{"formula": "α-cristobalite SiO₂(101) slab bearing 4.9 single silanols (≡Si-OH) per square nanometer of surface", "case": "band of the O-H stretch of hydrogen-bonded OH bonded to Si (the 2nd highest in wavenumber of 3 such; one mode per cell) at the reacting site after the step O-H* + Si(nPr)(OMe)3 → O-Si(nPr)(OMe)2* + MeOH, slab model with a cell area of 1.6 nm²", "xc": "GGA-PBEsol", "remark": "not checked against measurements; the product may have lower forms; rough, from few k-points", "in-plane IR intensity per cell (x + y) [km/mol]": 1200}
{"formula": "AlN(10-10), with one F on each top Al and one H on each top N", "case": "band of the N-H stretch of weakly hydrogen-bonded NH bonded to three Al (6 modes per cell), slab model with a cell area of 0.9 nm²", "xc": "GGA-PBEsol", "remark": "not checked against measurements", "IIR per cell (E ⊥ surface) [km/mol]": 150}
{"formula": "Si(001)-2×1 with adsorbed H on all spectator sites", "case": "band of the symmetric Si-H stretch of SiH3 bonded to Ge (one mode per cell) at the reacting site after the step SiH4(g) → SiH3* + H* (at the two atoms of one dimer (bare Si and bare Ge)), slab model with a cell area of 2.4 nm²", "xc": "r2SCAN+rVV10", "remark": "not checked against measurements; this method's intensities are noisy on Si and Ge, and weak ones by twofold or more; the product may have lower forms", "IIR per cell (E ⊥ surface) [km/mol]": 26}
{"formula": "(0001) surface of β-Si₃N₄ bearing 6.0 NH₂ and 6.0 NH per square nanometer", "case": "band of the antisymmetric N-H stretch of weakly hydrogen-bonded NH2 bonded to Si (one mode per cell) at the reacting site after the step N-H* + SiMe2(NMe2)2 → N-SiMe(NMe2)2* + CH4, slab model with a cell area of 1.5 nm²", "xc": "GGA-PBEsol", "remark": "not checked against measurements; the product may have lower forms", "IIR per cell (E ⊥ surface) [km/mol]": 29}
{"formula": "hydroxylated monoclinic HfO₂(1̄11) with terminal and bridging OH densities of 2.3 and 2.3 nm⁻² respectively", "case": "band of the skeletal bend at C bonded to two C and N (mixed with the skeletal bend at CH bonded to two C; the 2nd highest in wavenumber of 4 such; one mode per cell) at the reacting site after the step OH* + aniline → NHPh* + H2O, slab model with a cell area of 1.3 nm²", "xc": "GGA-PBEsol", "remark": "not checked against measurements; the product may have lower forms", "IIR per cell (E ⊥ surface) [km/mol]": 14}
{"formula": "hydroxylated α-Al₂O₃(0001) (15.3 bridging OH/nm²)", "case": "band of the Si-O stretch of O bonded to two Al and Si (mixed with the skeletal bend at Si bonded to three C and O; one mode per cell) at the reacting site after the step O-H* + SiMe3Cl → O-SiMe3* + HCl, slab model with a cell area of 1.4 nm²", "xc": "GGA-PBEsol", "remark": "not checked against measurements; the product may have lower forms; rough, from few k-points", "in-plane IR intensity per cell (x + y) [km/mol]": 67}
{"formula": "H/Si₀.₅Ge₀.₅(100)-(2×1) with two H per dimer (one on each atom)", "case": "band of the symmetric C-H stretch of CH3 bonded to Si (3 modes per cell) at the reacting site after the step Si-H* + SiMe3(NMe2) → Si-SiMe3* + HNMe2, slab model with a cell area of 1.2 nm²", "xc": "GGA-PBEsol", "remark": "not checked against measurements; one random arrangement of the alloy; the product may have lower forms", "IIR per cell (E ⊥ surface) [km/mol]": 6.0}
{"formula": "hydroxyl-covered wurtzite-type ZnO(0001) with 5.6 bridged OH groups per nm²", "case": "band of the symmetric C-H stretch of CH3 bonded to Si (3 modes per cell) at the reacting site after the step O-H* + SiMe3(NMe2) → O-SiMe3* + HNMe2, slab model with a cell area of 1.1 nm²", "xc": "GGA-PBEsol", "remark": "not checked against measurements; the slab has an unscreened polarization field; the product may have lower forms", "IIR per cell (E ⊥ surface) [km/mol]": 1.9}